DFT results

C10H9I3N2 (space group P-1) was studied in HSE06 hybrid DFT, where its calculated electronic band gap equals 2.1 eV.